- CaZrMoO6 (P312): PBEsol density 4.492 g/cm³, nearest-neighbor distance averaged over all atoms 1.989 Å, lattice parameter a 5.305 Å, lattice parameter c 4.904 Å, average of the 6 shortest interatomic distances from the Zr site 2.081 Å